Simulation summary

With r²SCAN, we obtain for Na2C2O4N8·3H2O in C2, No. 5 an effective mass of holes at 11° to the c-axis of 23 m₀. With r2SCAN+rVV10, we obtain for C9H9N3O5 in P2_1, No. 4 a m* of holes at 2° from the a-axis of 2.7 m₀, an effective hole mass parallel to b of 5.3 m₀ and a m* of holes at 2° from the normal to (001) of 46 m₀. Calculations on Ba4CaH10 in R-3m with r²SCAN yield a hole effective mass mh* in the (001) plane of 0.57 m₀ and a hole mass parallel to the c-axis of 1.9 m₀. Calculations on Li3Y2NpSe6 in C2/m, No. 12 with r²SCAN yield an effective hole mass parallel to b of 1.1 m₀, a m* of holes at 2° from the a-axis of 1.2 m₀ and a m* of holes at 2° from the normal to (001) of 11 m₀. Calculations on Cs4PuCl7 in C2/m, No. 12 with r2SCAN+rVV10 yield an effective hole mass parallel to b of 24 m₀. With r2SCAN+U, we obtain for Cu3Ni(OH)6Br2 in R-3m, No. 166 a hole effective mass mh* in the (001) plane of 4.7 m₀ and a hole mass parallel to the c-axis of 5.2 m₀. Calculations on Y2CrS4 in Pca2_1, No. 29 with r²SCAN yield an effective hole mass parallel to b of 1.4 m₀, a m*h,a of 4.7 m₀ and a hole mass parallel to the c-axis of 5.1 m₀. Calculations on Ca5GeBr12 in C2/m with r2SCAN+rVV10 yield a m* of holes at 9° from the a-axis of 4.2 m₀, an effective hole mass parallel to b of 4.3 m₀ and a m* of holes at 9° from the normal to (001) of 12 m₀. Calculations on CsBaNbSe4 in P2_1/m, No. 11 with r2SCAN+rVV10 yield an effective hole mass parallel to b of 0.52 m₀, a m*h,a of 2.4 m₀ and a mh* (⊥ ab plane) of 46 m₀. With r²SCAN, we obtain for RbCdRhF6 in Imma a m*h,a of 1.8 m₀ and an effective hole mass parallel to b of 36 m₀. With r²SCAN, we obtain for In2CrZr2S6 in C2/m, No. 12 an effective hole mass parallel to b of 0.82 m₀, a hole mass parallel to the c-axis of 1.4 m₀ and an effective mass of holes normal to the (100) plane of 4.3 m₀. With r²SCAN, we obtain for KRhO2 in R-3m, No. 166 a hole effective mass mh* in the (001) plane of 5.4 m₀. Calculations on La3MnGa5O14 in P321, No. 150 with r2SCAN+U yield a hole effective mass mh* in the (001) plane of 12 m₀ and a hole mass parallel to the c-axis of 17 m₀. With r2SCAN+rVV10, we obtain for C4H4Li2O6 in C2 a m* of holes at 3° from the normal to (001) of 1.6 m₀ and an effective hole mass parallel to b of 4.9 m₀. With r2SCAN+rVV10, we obtain for K3Gd(C2O4)3·3H2O in P-1, No. 2 a hole mass 7° off [01−1] of 13 m₀ and a hole effective mass at 12° from the normal to the bc plane of 32 m₀. With r2SCAN+rVV10, we obtain for KLiLa2Br8 in P2/m a hole mass 5° off [101] of 1.8 m₀, a hole mass 8° off [10−1] of 6.2 m₀ and an effective hole mass parallel to b of 17 m₀. With r2SCAN+rVV10, we obtain for Ba4SbPO in I4mm a hole effective mass mh* in the (001) plane of 0.29 m₀ and a hole mass parallel to the c-axis of 1.4 m₀. With r2SCAN+U, we obtain for Ba2CuMgFe2F14 in C2/c, No. 15 an effective hole mass parallel to b of 23 m₀. Calculations on MgScInBr6 in P312, No. 149 with r2SCAN+rVV10 yield a hole effective mass mh* in the (001) plane of 0.94 m₀ and a hole mass parallel to the c-axis of 0.52 m₀. With r2SCAN+rVV10, we obtain for C30H34 in P-1, No. 2 a hole mass 5° off [011] of 0.94 m₀, a hole mass 7° off [01−1] of 15 m₀ and a hole effective mass at 6° from the normal to the bc plane of 32 m₀. Calculations on LiBaYTe3 in Cmcm, No. 63 with r2SCAN+rVV10 yield a hole mass parallel to the c-axis of 0.31 m₀, a m*h,a of 0.83 m₀ and an effective hole mass parallel to b of 0.97 m₀. With r²SCAN, we obtain for Cs3CaCd2F9 in P-3m1, No. 164 a hole effective mass mh* in the (001) plane of 2.6 m₀ and a hole mass parallel to the c-axis of 3.2 m₀. With r2SCAN+U, we obtain for BaDyCo4O7 in Cmc21 a m*h,a of 2.1 m₀ and a hole mass parallel to the c-axis of 4.9 m₀. With r²SCAN, we obtain for CsBiBrF3 in C2/m, No. 12 an effective mass of holes at 4° to the c-axis of 2.6 m₀, an effective hole mass parallel to b of 3.6 m₀ and a hole effective mass at 4° from the normal to the bc plane of 32 m₀.